Calculated properties

[harmonic transition-state theory on rev-vdW-DF2] step Ir(acac)(CO)2* → Ir(acac)(CO)* + CO* on an Ir(211) slab carrying 6.6 preadsorbed CH3 per nm², 1.82 nm² cell, acac: acetylacetonate (remark: this method missed its lab check on clean surfaces' barriers; may be too fast, as any rise to the separated fragments isn't counted): log10 of the forward rate constant in s⁻¹ at 200 °C = 11.9, log10 of the forward rate constant in s⁻¹ at 300 °C = 12.1, log10 of the forward rate constant in s⁻¹ at 400 °C = 12.2, log10 of the reactive sticking coefficient at 300 °C, neglecting site blocking by the layer = 0.0
[r²SCAN] amorphous Ga2O3, O atom (bonded to 3 Ga; 3.21 Å from the defect) at an O vacancy (charge +2; the missing O was bonded to 4 Ga; nearest metals Ga at 2.1 Å, Ga at 2.1 Å, Ga at 2.3 Å, Ga at 2.4 Å and Ga at 3.1 Å) (remark: such values missed their lab check; a learned potential made the glass): ¹⁷O NMR quadrupolar coupling parameter C_Q = 6.74 MHz, η_Q = 0.26
[rev-vdW-DF2] the reaction Al(CH3CH(CH2)CH3)2(iPr-amd)* → Al(CH3CH(CH2)CH3)2* + iPr-amd* on Al/Cu-terminated θ-CuAl2(101), iPr-amd: N,N'-diisopropylacetamidinate (remark: this method missed its lab check; the surface itself rearranges): activation energy (E_a) relative to the adsorbed reactant state = 0.43 eV, E_TS relative to the gas-phase reactant = -0.73 eV
[r²SCAN] Al2O3 (aluminum oxide) (R-3c), cleavage through a sheet of Si on Al sites in the (01-12) plane, corundum-type structure, 2.05 Si per nm² or 1 per 2 primitive cells of the plane, neutral cell, cut between atomic planes 1.35 Å apart, with O outermost on both sides, with Si on the relaxed surface after cleaving (remark: may depend on the slab's thickness; may be a surface state): vacuum-referenced binding energy of the highest occupied state of the Si-bearing face = 4.46 eV
[r2SCAN+rVV10] saturated AlN(10-10) with one Al–OH bond per topmost Al and one N–H bond per topmost N, band of the bend of OH bonded to Al (mixed with the Al-O stretch of OH bonded to Al; 4 modes per cell) at the reacting site before the step O-H* + HfCl4 → O-HfCl3* + HCl, A_cell = 0.9 nm²: intensity-weighted harmonic frequency ΣI_iω_i/ΣI_i = 834 cm⁻¹, harmonic frequency with H replaced by D = 615 cm⁻¹
[r2SCAN+rVV10//rev-vdW-DF2] atomic Cl adlayer on Rh(100), lateral cell area: 1.16 nm²: E_f per adsorbate at 10.3 nm⁻² (average, referenced to Cl2(g)) = -2.07 eV, E_f per adsorbate at 13.8 nm⁻² (average, referenced to Cl2(g)) = -1.25 eV
[HSE06 ΔSCF on r2SCAN geometries] amorphous In-Ga oxide (In:Ga = 1:1), In atom (neighbours O at 2.05, 2.06, 2.08, 2.21 and 2.35 Å; nearest metal In at 3.01 Å; 2.61 Å from the defect) at interstitial H (charge +1; as a hydroxyl; nearest metals In at 2.6 Å, In at 2.6 Å, In at 3.0 Å, In at 3.4 Å and In at 3.4 Å) (remark: not checked against measurements; a learned potential made the glass; without the cell's charged background, about 0.2 eV higher per unit of positive charge): In 3d XPS binding energy shift vs. the mean over In atoms in the defect-free film = -0.02 eV
[transition-state theory with Eckart tunneling on ωB97M-V//ωB97X-D3(BJ)] ligand-exchange pathway from Si(CH2CH3)2(CH3)2 + Zn(C2H5)2 to Si(CH2CH3)3(CH3) + Zn(C2H5)(CH3) in the gas phase (remark: not checked against measurements): decadic logarithm of the reaction rate constant in cm³ per molecule per second at 100 °C in the high-pressure limit = -47.0, decadic logarithm of the reaction rate constant in cm³ per molecule per second at 200 °C in the high-pressure limit = -40.6, decadic logarithm of the reaction rate constant in cm³ per molecule per second at 300 °C in the high-pressure limit = -36.4, decadic logarithm of the reaction rate constant in cm³ per molecule per second at 400 °C in the high-pressure limit = -33.4
[r2SCAN+rVV10//rev-vdW-DF2] SiI2 adsorbed on Si-terminated HfSi(210) (axes b < c < a) (remark: the same calculation in rev-vdW-DF2 missed its lab check): adsorption energy (negative values indicate binding) = -3.43 eV, E_f [HI(g)/SiH4(g)/H2(g) reference] = -3.25 eV
[CCSD(T)//ωB97X-D3(BJ)] ligand-exchange pathway from SiH2I2 + BBr3 to SiHBrI2 + BHBr2 in the gas phase (remark: not checked against measurements; its basis overbinds saddles with such heavy atoms, so the barrier is probably too low): ΔH‡ (298 K, singlet path, vs. separated reactants) = 76.6 kJ/mol
[rev-vdW-DF2] reaction Co(iPr-amd)2* → Co(iPr-amd)* + iPr-amd* on Co/Si-terminated CoSi(100) precovered with 10.2 H per nm², 1.56 nm² cell, iPr-amd: N,N'-diisopropylacetamidinate (remark: this method missed its lab check on clean surfaces' barriers; only an estimate, as no saddle converged): E_TS relative to the gas-phase reactant = -2.21 eV
[optB88-vdW//rev-vdW-DF2] reaction Ru(Me-amd)2(CO)2(g) + 5 O2(g) → Ru(s) + 6 CO2(g) + 4 HCN(g) + 7 H2(g), Me-amd: N,N'-dimethylacetamidinate (remark: this method missed its lab check, putting depositions too far uphill): reaction energy without zero-point or thermal corrections = -12.91 eV, ΔG at 200 °C with each gas at 1 bar = -21.23 eV, ΔG at 300 °C with each gas at 1 bar = -22.63 eV, ΔG at 400 °C with each gas at 1 bar = -24.04 eV
[HSE06 ΔSCF on r2SCAN+rVV10 geometries] hydroxylated monoclinic ZrO2(-111), with 4.5 bridging OH per nm², C atom (bonded to 3 H and C; one of 4 alike) of intact adsorbed Si(OEt)4, coverage 0.75 per nm² (remark: its lab check passed, but had no case like this; a bond of the surface opens): E_B(C 1s) (adsorbate-free surface E_vac = 0, calibrated to one experimental line) = 290.00 eV
[HSE06 on r2SCAN geometries] amorphous InGaZnO4 cooled from the melt at 270 K/ps, O atom (bonded to 1 In and 2 Ga; 3.33 Å from the defect) at an O vacancy with one H 4.6 Å away (charge +1; as H on metal; the missing O was bonded to 1 In and 3 Zn; the metals nearest to the vacant site are Zn at 1.9 Å, Zn at 2.3 Å, In at 2.6 Å, Zn at 2.9 Å and Ga at 3.2 Å) (remark: such values missed their lab check; a learned potential made the glass; includes a lasting rearrangement of the glass): ¹⁷O NMR quadrupolar coupling parameter C_Q = 5.13 MHz
[PBEsol on HSE06 geometries] ordered Hf0.5Zr0.5O2 (Pc), W–Al defect pair (W_Hf–Al_Hf), polar orthorhombic phase, Hf and Zr in alternate (001) planes, charge -1, spin 1, about C1 symmetry, nucleus: Zr with 7 O at 2.09 to 2.29 Å, 3.38 Å from the atom with the most spin (remark: hardly checked against measurements for such a metal; the isotropic part is numerically unsure by about 3 MHz; the isotropic part lacks core polarization): isotropic hyperfine parameter a for zirconium-91 = -6.27 MHz
[DD-RSH-CAM] cubic cadmium telluride, O atom occupying a Te lattice site (O_Te): nearest-neighbour distance d_NN of O (neighbour: Cd), charge 0 = 2.29 angstrom, off-centre displacement of the O atom at charge 0 = 0.01 angstrom, nearest-neighbour distance d_NN of O (neighbour: Cd), charge -1 = 2.24 angstrom, off-centre displacement of the O atom at charge -1 = 0.06 angstrom